Computed values

Within MACE-MPA-0 (machine-learned potential), Y2PbZrO6 (No. 155) is found to have a lowest zone-center optical phonon frequency (negative if imaginary) of -260.1 cm^-1.
Within PBE, Ca2ZnN2 (No. 139) (under uniaxial strain of -1.2% in the [110] direction) is found to have a lowest zone-center optical phonon frequency (negative if imaginary) of 151.4 cm^-1.
SnGeO4 (No. 65) was studied in CHGNet 0.3.0 (machine-learned potential), where its lowest zone-center optical phonon frequency (negative if imaginary) equals 97.48 cm^-1.
Within SevenNet-0 (machine-learned potential), BiIn2GaSe6 (R3) is found to have a lowest zone-center optical phonon frequency (negative if imaginary) of 26.16 cm^-1.
MgZnO2 (No. 160) (+2.4% biaxial strain in (0001), no Poisson relaxation) was studied in PBEsol, where its lowest zone-center optical phonon frequency (negative if imaginary) equals 125.4 cm^-1 and its direction-averaged optical dielectric constant equals 3.972.
Within SevenNet-0 (machine-learned potential), MgPb (No. 123) (under biaxial strain of +1.2% in the (001) plane) (remark: doubtful: it relaxed to a cell whose proportions differ from the given one's by over 8%) is found to have a lowest zone-center optical phonon frequency (negative if imaginary) of 108.1 cm^-1.
Within r2SCAN, TiAl3-type NbGa3 is found to have a lowest zone-center optical phonon frequency (negative if imaginary) of 86.08 cm^-1.
Within LDA, Al4PAs2Sb (No. 156) is found to have a lowest zone-center optical phonon frequency (negative if imaginary) of 48.73 cm^-1.
t-ZrO2 (under biaxial strain of -3.6% in the (001) plane) was studied in rigid-ion Morse (force field) (remark: doubtful), where its lowest zone-center optical phonon frequency (negative if imaginary) equals 505.2 cm^-1.
Within MACE-MPA-0 (machine-learned potential), Ba3ZrPb2O9 (No. 123) is found to have a lowest zone-center optical phonon frequency (negative if imaginary) of 48.32 cm^-1.
An atomically thin sheet of ZrS2 (at the lattice parameters of SnS2) was studied in CHGNet 0.3.0 (machine-learned potential), where its lowest zone-center optical phonon frequency (negative if imaginary) equals 176.6 cm^-1.
Ge7Si (No. 156) (uniaxial [11-20] strain of -2.25%, laterally clamped) was studied in r2SCAN, where its lowest zone-center optical phonon frequency (negative if imaginary) equals 52.33 cm^-1.
Within PBE, ScPO4 (No. 82) is found to have a lowest zone-center optical phonon frequency (negative if imaginary) of 47.81 cm^-1.
Within PET-OMat-S+D3(BJ) (machine-learned potential), Li2GeO3 (Cmc21) (+0.5% biaxial strain in the (010) plane) is found to have a lowest zone-center optical phonon frequency (negative if imaginary) of 150.2 cm^-1.
Within PBEsol, alpha-CaF2 (under uniaxial strain of +3% in the [001] direction) is found to have a lowest zone-center optical phonon frequency (negative if imaginary) of 241.5 cm^-1 and a direction-averaged optical dielectric constant of 2.303. In the lab, unstrained CaF2 (Fm-3m) shows an electronic permittivity of 2.04.
GeSi3 (No. 42) (uniaxial [001] strain of -1.5%, laterally clamped) was studied in SevenNet-l3i5 (machine-learned potential), where its lowest zone-center optical phonon frequency (negative if imaginary) equals 150.3 cm^-1.
TaNbV2O10 (No. 38) was studied in SevenNet-l3i5+D3(BJ) (machine-learned potential), where its lowest zone-center optical phonon frequency (negative if imaginary) equals -38.18 cm^-1.
Within rev-vdW-DF2, B2NP (No. 187) is found to have a lowest zone-center optical phonon frequency (negative if imaginary) of -223.3 cm^-1.
PtInAl2 (No. 164) was studied in PET-OMAD-S (machine-learned potential), where its lowest zone-center optical phonon frequency (negative if imaginary) equals 45.37 cm^-1.
LaAgO2 (No. 166) (under uniaxial strain of +1% in the [0001] direction) was studied in PET-OMAD-S (machine-learned potential), where its lowest zone-center optical phonon frequency (negative if imaginary) equals 76.07 cm^-1.
Zn3S2Se (No. 156) (under 3 GPa) was studied in PBEsol, where its lowest zone-center optical phonon frequency (negative if imaginary) equals 50.89 cm^-1.
cubic ZrN (+3% biaxial strain in (001), no Poisson relaxation) was studied in RPBE, where its lowest zone-center optical phonon frequency (negative if imaginary) equals 384.4 cm^-1.
Within PET-OMat-S (machine-learned potential), Sc2V2GeSi (No. 99) is found to have a lowest zone-center optical phonon frequency (negative if imaginary) of 132.7 cm^-1.
Within PBEsol, InGaMgO4 (R3m) (+3% biaxial strain in the (0001) plane, other dimensions held) is found to have a lowest zone-center optical phonon frequency (negative if imaginary) of 98.81 cm^-1, a direction-averaged optical dielectric constant of 4.208 and a long-wavelength index of refraction (isotropic average) of 2.051.